HSE06 predicts that the point defect Si_Sn in cassiterite (SnO2) (charge +1, spin 1/2, about C2v symmetry, nucleus: Sn with 6 O at 2.06 to 2.09 Å, 4.87 Å from the atom with the most spin, mean of 4 alike) (remark: the isotropic part lacks core polarization) has a tin-119 hyperfine tensor eigenvalue with the smallest absolute value of 9.05 MHz, a principal ¹¹⁹Sn hyperfine coupling constant of intermediate magnitude of 10.7 MHz and an A(¹¹⁹Sn) principal value (largest in magnitude) of 10.8 MHz.